Q: What does r2SCAN give for Ba2Zn2SbAsF2 (space group P4mm)?
A: The ∂Eg/∂p is -4.2 meV/GPa, the calculated volumetric deformation potential of the energy gap is 0.21 eV, the calculated direct band gap deformation potential ∂Eg,dir/∂ln V is 0.21 eV and the bulk modulus is 50.1 GPa.

Q: What does r2SCAN give for SrPaO2N (space group I4/mcm)?
A: The magnitude of e²qQ/h at the N site is 1.52 MHz and the highest nuclear quadrupole resonance frequency of nitrogen is 1.14 MHz.